Simulation summary

orthorhombic nickel aluminum germanide (Ni$_4$AlGe) (Pmc2$_1$), thallium atom occupying an aluminum lattice site (Tl$_{\mathrm{Al}}$), site fraction 1/4 | rev-vdW-DF2 (remark: doubtful: it includes the strain energy of another functional's geometry) | energy of substitution: 2.75 eV
orthorhombic niobium tungsten selenide (NbW$_3$Se$_8$) (Pmm2), arsenic atom occupying a selenium lattice site (As$_{\mathrm{Se}}$) (site 2 of 4), site fraction 1/16 | r2SCAN+D3(BJ) | energy of substitution: 1.55 eV
tetragonal Rh-Ni-Al compound RhNi$_3$Al$_4$ (P4/mmm), copper atom occupying a nickel lattice site (Cu$_{\mathrm{Ni}}$) (site 1 of 2), site fraction 1/12 | optB88-vdW (remark: doubtful: it includes the strain energy of another functional's geometry) | energy of substitution: 0.91 eV
monoclinic In$_2$Ga$_4$As$_5$Sb (C2), phosphorus atom occupying an arsenic lattice site (P$_{\mathrm{As}}$) (site 1 of 3), site fraction 1/10 | r²SCAN | energy of substitution: 0.03 eV
Ag2 Be1 Se4 Sn1 (I-42m, No. 121), zinc replacing beryllium, substitution level 1/4 | LAK (remark: doubtful: it includes the strain energy of another functional's geometry) | energy of substitution: -0.25 eV
stannite Cu2HgGeS4 (I-42m), Se substituting for Ge, 1 in 5 | GGA-PBEsol | energy of substitution: 2.35 eV
tetragonal nickel indium phosphide (Ni$_5$InP) (P4/mmm), silver atom occupying a nickel lattice site (Ag$_{\mathrm{Ni}}$) (12-fold site), site fraction 1/20 | PET-OMat-S (machine-learned potential) | energy of substitution: 0.71 eV
tetragonal Ti-Rh compound Ti$_2$Rh (I4/mmm), ruthenium atom occupying a rhodium lattice site (Ru$_{\mathrm{Rh}}$), site fraction 1/9 | r2SCAN+SOC (remark: doubtful) | energy of substitution: 0.23 eV